Simulation summary

MnZn<sub>6</sub> in Cmmm was studied in MS2, where its net magnetic moment equals 0.4 μB per atom.